{"formula": "Fr4HgSb2", "sg": "R-3m", "xc": "r2SCAN+rVV10", "volume [Å3/atom]": 55.4}
{"formula": "tetragonal Tl₂ZnSiTe₄", "sg": "I4̄2m, no. 121", "xc": "r2SCAN+rVV10 shifted to the HSE06 gap", "ordinary refractive index at 589 nm": 3.86, "index of refraction along c at a wavelength of 589 nm": 4.38}